Ce<sub>2</sub>CuS<sub>4</sub> in P2<sub>1</sub>/m | r2SCAN meta-GGA | g(E<sub>F</sub>) 0.49 per eV per atom